First-principles data

We ran ωB97X-D3(BJ) on gaseous Sn(SH) (name: (sulfanyl)tin) and found that its distance between the tin and sulfur atoms is 2.393 Å.

We ran ωB97X-D3(BJ) on gaseous Sn(SH)3 (name: tris(sulfanyl)tin) and found that its centre-to-ligand Sn–S distance is 2.397 Å and its S–Sn–S angle is 106 °.